{"formula": "Zr₅AlSb₃", "sg": "P6₃/mcm, #193", "case": "(101̄1) face, terminated by half a plane of Al, with Zr beneath", "xc": "r2SCAN meta-GGA", "perpendicular relaxation of the outermost aluminum atoms away from the slab's central plane [angstrom]": 0.14}
{"formula": "TbVB₄", "sg": "Pbam, #55", "case": "(100) face, terminated by B (out of TbVB₂), with B, TbVB (out of TbVB₂) and B beneath", "xc": "r2SCAN meta-GGA", "perpendicular relaxation of the outermost boron atoms away from the slab's central plane [angstrom]": -0.26}